* Cu2GeTe3 (Fdd2, no. 43): hybrid DFT (HSE06) (remark: doubtful: it includes the strain energy of another functional's geometry) structural energy difference relative to the Cc form 2.89 meV/atom
* CO2 (P4_2/mnm, no. 136): PBE0 (remark: doubtful: it includes the strain energy of another functional's geometry) structural energy difference relative to the Cc form 1127 meV/atom